DFT results

amorphous InGaZnO4, O atom (bonded to 2 In, 1 Ga and 1 Zn; 3.11 Å from the defect) at an O vacancy holding one H (charge +1; as H on metal; the missing O was bonded to 1 In, 1 Ga and 1 Zn; nearest metals Zn at 1.9 Å, Ga at 2.0 Å, In at 2.2 Å, Ga at 2.6 Å and Ga at 2.9 Å) by r2SCAN (remark: not checked against measurements; a learned potential made the glass; without the cell's charged background, about 0.2 eV higher per unit of positive charge; with the core hole its sign may differ) -> initial-state contribution to the O 1s binding energy shift from the average over O atoms in the defect-free film 0.08 eV, change in the atom's initial-state O 1s binding energy on introducing the defect 0.06 eV